Calculated properties

With r2SCAN, we obtain for AgInSiS4 (I-4) a field gradient Vzz (Ag) of 2.78 ×10²¹ V/m², a field gradient's asymmetry (Ag) of 0.00, a field gradient Vzz (In) of 0.66 ×10²¹ V/m², a field gradient's asymmetry (In) of 0.00, a quadrupole coupling size (In) of 12.3 MHz and a highest NQR line (In) of 2.05 MHz.
With r2SCAN, we obtain for Au3 Cs2 Rb1 (P4/mmm, #123) a field gradient Vzz (Cs) of -0.96 ×10²¹ V/m², a field gradient's asymmetry (Cs) of 0.00, a quadrupole coupling size (Cs) of 0.079 MHz, a highest NQR line (Cs) of 0.017 MHz, a field gradient Vzz (Rb) of 1.42 ×10²¹ V/m² and a field gradient's asymmetry (Rb) of 0.00.
Calculations on K2ReCl5F (I4mm) with r²SCAN+rVV10 yield a field gradient Vzz (K) of 0.45 ×10²¹ V/m², a field gradient's asymmetry (K) of 0.02, a quadrupole coupling size (K) of 0.659 MHz, a highest NQR line (K) of 0.330 MHz, a field gradient Vzz (Re) of -11.6 ×10²¹ V/m² and a field gradient's asymmetry (Re) of 0.00.
With r2SCAN, we obtain for Ca4 O6 Ru1 (R-3c, #167) a field gradient Vzz (Ru) of -19.1 ×10²¹ V/m², a field gradient's asymmetry (Ru) of 0.00, a quadrupole coupling size (Ru) of 212 MHz, a highest NQR line (Ru) of 63.7 MHz, a field gradient Vzz (O) of 5.91 ×10²¹ V/m² and a field gradient's asymmetry (O) of 0.51.